Computed values

TiPd2Be in Fm-3m, (111) surface plane by r2SCAN meta-GGA -> E_surf 1.9 J/m²
PbVO3 in P4mm, (110) surface by r2SCAN meta-GGA (remark: perhaps lowered by a distortion) -> E_surf 0.9 J/m²